{"formula": "Mg2Bi", "sg": "P4/nmm", "xc": "r2SCAN+rVV10", "volume-normalized absorption cross section of a small nanosphere in water (400–700 nm) [μm²/μm³]": 13, "volume-normalized absorption cross section of a small nanosphere in water (700–1350 nm) [μm²/μm³]": 8.3}
{"formula": "CaLa2P2", "sg": "P4/mbm", "xc": "r2SCAN+rVV10", "volume-normalized absorption cross section of a small nanosphere in water (400–700 nm) [μm²/μm³]": 11, "volume-normalized absorption cross section of a small nanosphere in water (700–1350 nm) [μm²/μm³]": 6.6}
{"formula": "Ta5Cu4Si4", "sg": "I4/m", "xc": "DFT-r2SCAN", "volume-normalized absorption cross section of a small nanosphere in water (400–700 nm) [μm²/μm³]": 13, "volume-normalized absorption cross section of a small nanosphere in water (700–1350 nm) [μm²/μm³]": 4.3}
{"formula": "YCoGe3", "sg": "I4mm", "xc": "DFT-r2SCAN", "volume-normalized absorption cross section of a small nanosphere in water (400–700 nm) [μm²/μm³]": 12, "volume-normalized absorption cross section of a small nanosphere in water (700–1350 nm) [μm²/μm³]": 3.3}
{"formula": "MgIr2B2", "sg": "Fddd", "xc": "DFT-r2SCAN", "volume-normalized absorption cross section of a small nanosphere in water (400–700 nm) [μm²/μm³]": 14, "volume-normalized absorption cross section of a small nanosphere in water (700–1350 nm) [μm²/μm³]": 6.6}
{"formula": "Mg6Sn5Bi", "sg": "Immm", "xc": "DFT-r2SCAN", "volume-normalized absorption cross section of a small nanosphere in water (400–700 nm) [μm²/μm³]": 11, "volume-normalized absorption cross section of a small nanosphere in water (700–1350 nm) [μm²/μm³]": 3.3}
{"formula": "Sc4Au3Al", "sg": "R-3m", "xc": "DFT-r2SCAN", "volume-normalized absorption cross section of a small nanosphere in water (400–700 nm) [μm²/μm³]": 19, "volume-normalized absorption cross section of a small nanosphere in water (700–1350 nm) [μm²/μm³]": 8.8}
{"formula": "CaNi4GeP2", "sg": "P4/mmm", "xc": "DFT-r2SCAN", "volume-normalized absorption cross section of a small nanosphere in water (400–700 nm) [μm²/μm³]": 22, "volume-normalized absorption cross section of a small nanosphere in water (700–1350 nm) [μm²/μm³]": 7.3}